r2SCAN predicts that the Σ17 (530)[001] symmetric tilt grain boundary in C11b MoSi2 has a min. Mo-Mo interatomic distance, d_min of 2.97 Å, a minimum Mo-Si distance of 2.41 Å and a min. Si-Si interatomic distance, d_min of 2.38 Å.